DFT results

With RPBE at r²SCAN's lattice, we obtain for C on Al's site next to Si on Al's site in α-Al2O3 in R-3c (charge -1, C1 symmetry) a mean distance from C to 2 O neighbours (for the defect's C) of 1.441 Å and a mean distance from Si to 3 O neighbours (for the defect's Si) of 1.623 Å.
Calculations on the C(O)–Ti(Zr) pair in baddeleyite (zirconia) (q = +4, 3-coordinate O site, point group C1) with HSE06 at r²SCAN's lattice (remark: the structure may be metastable in r2SCAN) yield a mean distance from C to 2 O neighbours (for the defect's C) of 1.274 Å.